Computed values

Calculations on Cd2Hg3S2Te3 (space group R3m) with DFT (r2SCAN) yield a formation energy of -0.37 eV/atom.